Calculated properties

Q: What does DFT-HSE06 give for InAl2Ga2BP6 in Cm, no. 8?
A: The energy of mixing from InGa4BP6 and InAl4BP6 in the Cm structure is -0.615 meV/atom.